First-principles data

Formula  Symmetry  System  Functional  Calculated minimum direct band gap [eV]
YAgOS  R-3m  on the lattice of YAgOSe  evGW0@r2SCAN  1.879
wolframite InTaO4  P2/c  +6.75% shear, axes [100] and [010]  GGA-PBEsol  3.812
AlNH2  P3m1  -  rev-vdW-DF2  5.091
triclinic MgZn3Ge4As8  P1  using the MgZn3Si4As8 cell parameters  HSE  1.303
tetragonal Cu2AlGaS4 (copper aluminum gallium sulfide)  I-4  -  GGA-PBEsol  1.226
rhombohedral Ga4Al3N7 (gallium aluminum nitride)  R3m  -  GGA-PBEsol  2.230
trigonal Be2CdZnTe4 (beryllium cadmium zinc telluride)  P3m1  -  HSE  2.262
Ca4PI5  C2/m  -  MS0  2.761
orthorhombic Ag2CdHfSe2Te2  Fmm2  -  rev-vdW-DF2  0.884
orthorhombic SiS2  -  uniaxial strain ∥ [010]: -0.75%  mTASK  4.934
rhombohedral AlCl3 (aluminum chloride)  R-3  under 6 GPa  HSE06+D3  6.992
InGaAlP3  P3m1  +1.5% biaxial strain in the (0001) plane  HSE  1.854